First-principles data

Task: estimate the DFT-LDA result for neutral V(As) (site 3 of 8) in In5Al3As8 (space group No. 8) (32-atom cell, from the pure elements) (remark: doubtful: it includes the strain energy of another functional's geometry).
Answer: defect formation energy 2.30 eV

Q: What does GGA-PBEsol give for Pb(Al) in L10 titanium aluminide (1 in 16)?
A: The substitution energy is 0.93 eV.

Q: What does MGGAC give for a nanosheet of Nb3Br8 (triniobium octabromide)?
A: The density of states within about 0.4 eV of the Fermi level is 0.256 states/eV per atom.

Q: What does HISS+SOC give for Sr(Ca) in CaPdBN (space group No. 129) (1 in 16)?
A: The theoretical widest gap near the Fermi level is 0.363 eV and the theoretical gap between filled and empty levels is 0.363 eV.

Q: What does MACE-MPA-0 (machine-learned potential) give for Hf substituting for Y (10-fold site) in Y3Pd2 (space group R-3) (1 in 18)?
A: The substitution energy is 0.70 eV.

Q: What does PET-OMat-S (machine-learned potential) give for Y substituting for Sc (site 2 of 2) in MgSc4Ag5 (space group P4/mmm) (1 in 16)?
A: The substitution energy is -0.01 eV.

Task: estimate the HSE result for neutral V(Sr) (next to 4 Au and 8 Ge) in Sr2AuGe3 (space group No. 69) (24-atom cell, from the pure elements) (remark: doubtful: it includes the strain energy of another functional's geometry).
Answer: defect formation energy 3.27 eV

Q: What does BEEF-vdW give for a neutral Zn-on-Hf antisite (site 1 of 2) in Hf4ZnInC2 (space group P-6m2) (32-atom cell, from the pure elements) (remark: doubtful: it includes the strain energy of another functional's geometry)?
A: The defect formation energy is 3.19 eV.